According to HISS, C on Si's site near the interface of SiO2 on the polar faces of 4H-SiC (1.4 Å into the 4H-SiC from interface 2, the C face, (000-1), of 4H-SiC against SiO2) (remark: one site in one model; one charge is only metastable; the same calculation in HSE06 missed its lab check) has a (0/-1) charge transition level above the VBM of 4H-SiC of 3.95 eV.